Simulation summary

(11-20)-oriented rhombohedral Ir3Pt surface (R-3m, no. 166), 5.5 Å thin film by r2SCAN => workfunction 5.2 eV
tetragonal V7Pt (I4/mmm, no. 139), Nb incorporated on the vanadium sublattice (next to 4 Pt and 10 V), 1-in-28 replacement by PBEsol => density of electronic states g(E) within roughly 0.4 eV on either side of the Fermi level 0.891 states/eV per atom
SnGe3C2 (P3m1), neutral C vacancy (next to 1 Ge and 3 Sn), 24-atom cell by WC => density of electronic states g(E) within roughly 0.4 eV on either side of the Fermi level 0.233 states/eV per atom
YPtPdIn, (110) film, about 12 Å thick, with Ga for the outermost In by PBEsol => density of electronic states g(E) within roughly 0.2 eV on either side of the Fermi level 0.565 states/eV per atom